Measurements on BaCrO4 (Pnma) find a band gap of 2.63 eV. At the TPSSh level, barium chromate(VI) (I41/amd) shows a calculated maximum bandgap in the neighbourhood of the Fermi energy of 3.358 eV and a calculated occupied-unoccupied gap of 3.358 eV.

At the DFT (PBEsol) level, N substituting for O (4-fold site) in NiCu3O6 (Cmmm) (1 in 18) shows an average DOS within approximately ±0.4 eV of the Fermi level of 0.622 states/eV per atom, a cell spin magnetic moment of 0.000 μ_B and a maximum local spin moment of 0.000 μ_B.

At the hybrid DFT (HSE06) level, Ta2Ni3Zn (P63/mmc) shows an average DOS within approximately ±0.4 eV of the Fermi level of 0.743 states/eV per atom.

According to DFT (r2SCAN), the (11-20) face of La2Rh (R-3m) (4.2 Å thin film) has an electron work function of 2.79 eV.

In the lab, LiTaO3 (R3c) shows a band gap of 4.7 eV. According to TASK, ferroelectric lithium metatantalate has a calculated maximum bandgap in the neighbourhood of the Fermi energy of 4.872 eV and a calculated occupied-unoccupied gap of 4.872 eV.

When Cr (bcc, Im-3m) is measured, the mean surface energy is 2.2 J/m². At the DFT (r2SCAN) level, the (311) face of alpha-elemental chromium (11.5 Å thin film) shows a γ_surf of 3.89 J/m².

According to DFT (r2SCAN), V3PtRh4 (Amm2) has an average DOS within approximately ±0.4 eV of the Fermi level of 0.983 states/eV per atom and an energy of mixing ΔE_mix (reference states: V3Rh5 and V3Pt5, both in space group Amm2) of 0.835 meV per atom.

According to HISS, the (010) face of Pb3CdSeTe3 (Cm) (11.0 Å thin film) has an ionization energy of 5.07 eV.

At the hybrid DFT (HSE06) level, substitutional Hf on the Ti site (Hf_Ti) (site 3 of 3) in Ti3SiO8 (Pm) (1 out of 6) shows a calculated maximum bandgap in the neighbourhood of the Fermi energy of 4.344 eV and a calculated occupied-unoccupied gap of 4.344 eV.

According to DFT (r2SCAN), substitutional O on the As site (O_As) in IrAsTe (P213) (1 out of 8) has a substitutional energy of 1.66 eV.

According to DFT (r2SCAN), a neutral vacancy on the Cu sublattice (V_Cu) (site 2 of 2) in tricopper silicide (Pmmn) (supercell of 32 atoms, under silicon-rich conditions) has a defect formation enthalpy ΔHf of 0.60 eV.

At the r²SCAN+rVV10 level, an ultrathin sheet of TiSnPtS6 (R3) (3L) shows an average electron effective mass of 0.99 m_0.

According to DFT (LDA), MnSnSe4 (P2/m) (remark: doubtful: it includes the strain energy of another functional's geometry) has a ΔEf of -0.27 eV atom⁻¹.

According to DFT (PBEsol), the (110) face of Rb2CuCl2Br2 (Cmce) (9.8 Å thin film) has an electron affinity of 5.40 eV.

According to hybrid DFT (HSE06), Cs2N3Cl (P4/mbm) has a mass density of 3.505 g/cm^3, a mean nearest-neighbour distance of 2.291 Å, an a-axis lattice constant of 6.284 Å, a cell length c of 8.237 Å and an average distance d_avg from Cl to the 18 nearest atoms of 4.048 Å.

At the r²SCAN+rVV10 level, neutral F in an interstitial position (F_i) in TaSn2SSe5 (Cm) (27 atoms/cell) shows an average DOS within approximately ±0.4 eV of the Fermi level of 0.236 states/eV per atom.

At the rVV10 level, an ultrathin sheet of C3NH5Br (P-1) (1 monolayer) shows an ionization energy of 6.84 eV.

According to DFT (r2SCAN), Pt2NiCu2Al7 (Cm) has a ΔEf of -0.50 eV atom⁻¹.

At the N12 level, a neutral N vacancy in AcZn2PN4 (I-42m) (32-atom cell) (remark: doubtful: the moment doesn't fit the electron count, so bands are partly filled on this k-mesh) shows a cell spin magnetic moment of 0.702 μ_B and a maximum local spin moment of 0.053 μ_B.

According to PBEsol+D3(BJ), Au (I4/mmm) has an average DOS within approximately ±0.4 eV of the Fermi level of 0.248 states/eV per atom.

At the hybrid DFT (HSE06) level, RhSbO4 (I41md) (remark: doubtful: it includes the strain energy of another functional's geometry) shows a ΔEf of -1.23 eV atom⁻¹.

At the DFT (PBEsol) level, La6CuSe5 (C2/m) shows a compression modulus of 73 GPa.

At the PET-OMat-S+D3(BJ) (machine-learned potential) level, AuCuIn2Te4 (I-4) shows an elastic tensor component C44 of 20.79 GPa and a ν_VRH of 0.364.

At the DFT (r2SCAN) level, the (101) surface of Ba4SnP (P4/mmm) (9.1 Å film) shows an electron work function of 1.63 eV.